- Ba₄NaSb₃O₁₂ (Im3̄m), lanthanum dopant on a barium site, optimal growth conditions for forming the defect: r2SCAN with HSE06 band edges (remark: further charges may be stable) defect formation energy E^f for a mid-gap Fermi level -0.41 eV